At the r2SCAN ΔSCF on r2SCAN+rVV10 geometries level, a surface Ni atom (bonded to 5 Si, and to Si of the adsorbate; level with the adsorbate-free surface's top heavy atom) beside reacted Si2H6 (split into H4Si2 (on Ni) and 2 × H (on Si)) on NiSi(010) (clean surface, Pnma indexing, b = shortest axis) (adsorbed at an areal density of 0.89/nm²) (remark: its lab check passed, but had no case like this; the thin slab distorts; the surface is metastable, as it has a lower form; other products may be lower) shows a core-level Ni 2p3/2 binding-energy shift (relative to the substrate's own line) of -0.41 eV, an initial-state part of the Ni 2p3/2 shift (relative to the substrate's own line) of -0.32 eV and a final-state (screening) part of the Ni 2p3/2 shift (relative to the substrate's own line) of -0.09 eV.